Crystal  Case  Functional  Remark  Height of Sc above the clean surface's top atoms [Å]  Displacement of Sc from the lattice site [Å]  Distance from Sc to the nearest Ti [Å]  Distance from Sc to the nearest Si [Å]  Bader charge of Sc [e]  Largest displacement of a host atom [Å]
substitutional Sc on one Si site 0.6 Å below the Si-terminated C54-TiSi2(111) surface  a < b < c setting  rev-vdW-DF2  the clean surface is partly reconstructed; metastable, as a structure with a displaced host atom lies over 1 eV lower  0.01  0.63  2.66  2.69  1.07  0.38